DFT results

Q: What does r²SCAN+rVV10 give for a free-standing (111) film of 6 cation layers cut from monoclinic (P21/c) Hf0.5Zr0.5O2 (Hf and Zr in alternate planes, bare) (remark: not checked against measurements; the k-mesh can miss a band edge)?
A: The ionisation energy (mean of both faces) is 7.13 eV, the electron affinity (mean of both faces) is 2.92 eV and the computed band gap (counting any surface states) is 4.21 eV.

Q: What does one-shot HSE06 on r²SCAN+rVV10 orbitals and geometries give for a free-standing (101) slab of polar orthorhombic (Pca21) ZrO₂ with 6 cation layers (c as polar axis, F⁻ bound to the positive polar surface and F on O sites of the negative one, areal density 1 per 37 Å² each) (remark: not checked against measurements; the k-mesh can miss a band edge)?
A: The ionisation energy (polarization's positive face) is 7.46 eV, the ionisation energy (polarization's negative face) is 8.24 eV, the electron affinity (polarization's positive face) is 2.20 eV, the electron affinity (polarization's negative face) is 2.98 eV and the computed band gap (counting any surface states) is 5.26 eV.

Q: What does r²SCAN+rVV10 give for a free-standing (010) film of 5 cation layers cut from polar orthorhombic (Pmn21) HfO2 (indexed on a 3.4 × 5.1 × 3.8 Å cell, bare) (remark: not checked against measurements; the k-mesh can miss a band edge)?
A: The ionisation energy (face with the higher vacuum level) is 7.73 eV, the ionisation energy (face with the lower vacuum level) is 7.07 eV, the electron affinity (face with the higher vacuum level) is 3.78 eV, the electron affinity (face with the lower vacuum level) is 3.12 eV and the computed band gap (counting any surface states) is 3.95 eV.